Computed values

## Cl-covered Si(110), reaction SiH2(g) + Cl* → SiH2Cl* (insertion in a surface bond) at a surface Si atom, 1.25 nm² supercell
transition-state theory on HSE06-D3(BJ)//r2SCAN+rVV10 results
remark: not checked against measurements; a structure isn't fully relaxed; includes the strain of a crowded layer
lg(r/s⁻¹) per free surface site, gas → TS, 1 Torr, 400 °C: 2.1
lg(r/s⁻¹) per free surface site, gas → TS, 1 Torr, 600 °C: 2.1
lg(r/s⁻¹) per free surface site, gas → TS, 1 Torr, 800 °C: 2.1
lg(r/s⁻¹) per free surface site, gas → TS, 1 Torr, 1000 °C: 2.2

## α-cristobalite SiO₂(101) surface with a coverage of 4.9 F/nm², etch step (*O)3SiF + CF2(g) → (*O)2SiF-CF2-*O (CF2 inserting into the Si-O back bond), cell area 1.63 nm²
transition-state theory on HSE06-D3(BJ)//r2SCAN+rVV10 results
remark: r2SCAN+rVV10 missed its lab check on barriers
common logarithm of the rate in s⁻¹ per empty site for crossing the barrier from the gas at 1 Torr and 25 °C: -7.0
common logarithm of the rate in s⁻¹ per empty site for crossing the barrier from the gas at 1 Torr and 250 °C: -3.6
common logarithm of the rate in s⁻¹ per empty site for crossing the barrier from the gas at 1 Torr and 600 °C: -1.6
log10 of the rate constant in s⁻¹ for passage from the adsorbed state through the TS at 25 °C: 0.3
log10 of the rate constant in s⁻¹ for passage from the adsorbed state through the TS at 250 °C: 4.6